TaMnIrAl [F-43m] by DFT (r2SCAN) => calculated smallest direct gap including spin–orbit coupling (SOC) 0.60 eV
Tl₂Cu₂S₃ [Pnma] by DFT (r2SCAN) => calculated smallest direct gap including spin–orbit coupling (SOC) 0.26 eV
Ca₂BiSbO₆ [R-3] by DFT (r2SCAN) => calculated smallest direct gap including spin–orbit coupling (SOC) 3.18 eV
CsTl₂SrCl₅ [Immm] by r2SCAN+rVV10 => calculated smallest direct gap including spin–orbit coupling (SOC) 4.08 eV
K₂MgSnCl₆ [P2₁/c] by r2SCAN+rVV10 => calculated smallest direct gap including spin–orbit coupling (SOC) 3.81 eV
Sr₂BiSbO₆ [Pn-3] by DFT (r2SCAN) => calculated smallest direct gap including spin–orbit coupling (SOC) 2.55 eV
RbCrUO6(OH)·H2O [P21/c] by DFT (r2SCAN) => calculated smallest direct gap including spin–orbit coupling (SOC) 2.20 eV
Na₂WO₂F₄ [Pbcn] by DFT (r2SCAN) => calculated smallest direct gap including spin–orbit coupling (SOC) 4.59 eV
K₃TeF₇ [Cm] by DFT (r2SCAN) => calculated smallest direct gap including spin–orbit coupling (SOC) 4.78 eV
CsRbSnTeSe₂ [C2/m] by r2SCAN+rVV10 => calculated smallest direct gap including spin–orbit coupling (SOC) 1.78 eV
NaInSn₂F₈ [P2/m] by r2SCAN+rVV10 => calculated smallest direct gap including spin–orbit coupling (SOC) 3.25 eV
TaNbO₅ [Pnma] by DFT (r2SCAN) => calculated smallest direct gap including spin–orbit coupling (SOC) 2.98 eV
Sr₄Sb₂O₉ [P2₁/c] by DFT (r2SCAN) => calculated smallest direct gap including spin–orbit coupling (SOC) 2.82 eV
NaAlSn₂F₈ [P-1] by DFT (r2SCAN) => calculated smallest direct gap including spin–orbit coupling (SOC) 4.65 eV
CaHf(SO4)3 [R3c] by DFT (r2SCAN) => calculated smallest direct gap including spin–orbit coupling (SOC) 5.35 eV
AgSbOS [P2₁] by DFT (r2SCAN) => calculated smallest direct gap including spin–orbit coupling (SOC) 1.40 eV
Na₄TlCl₅ [Immm] by r2SCAN+rVV10 => calculated smallest direct gap including spin–orbit coupling (SOC) 3.06 eV
CaLaAuTe₃ [C2/m] by r2SCAN+rVV10 => calculated smallest direct gap including spin–orbit coupling (SOC) 0.09 eV
Tl₂Ca(SeO₃)₂ [C2/m] by r2SCAN+rVV10 => calculated smallest direct gap including spin–orbit coupling (SOC) 2.89 eV
C₁₀H₈Cl₂N₂S₂Sn [C2/c] by r2SCAN+rVV10 => calculated smallest direct gap including spin–orbit coupling (SOC) 2.78 eV
PbScInBr₆ [P312] by r2SCAN+rVV10 => calculated smallest direct gap including spin–orbit coupling (SOC) 2.47 eV
AgTaMoO₆ [P-31c] by DFT (r2SCAN) => calculated smallest direct gap including spin–orbit coupling (SOC) 1.32 eV
SnBrCl [Pnma] by r2SCAN+rVV10 => calculated smallest direct gap including spin–orbit coupling (SOC) 2.86 eV
Sr₄BiSbBr₂ [P2/m] by r2SCAN+rVV10 => calculated smallest direct gap including spin–orbit coupling (SOC) 0.74 eV